First-principles data

formula & symmetry & theory & remark & energy of mixing ΔE$_{mix}$ (reference states: NaScTi$_2$O$_6$ and NaScSn$_2$O$_6$, both in space group R3) [meV per atom] \\
\hline
NaScTiSnO6 & R3 & optB88-vdW & doubtful: it includes the strain energy of another functional's geometry & -0.612 \\